First-principles data

compound, space group, functional, magnetic moment [μB/atom]
tetragonal ScMgSb (scandium magnesium antimonide), P4/nmm, r2SCAN, 0.19
Li2AgNpS4, P2/m, r2SCAN, 0.25
cubic V₆NiSb (vanadium nickel antimonide), Pm3̄, r2SCAN, 0.48
tetragonal CsEuI₃ (cesium europium iodide), P4/mbm, r²SCAN+rVV10, 0.00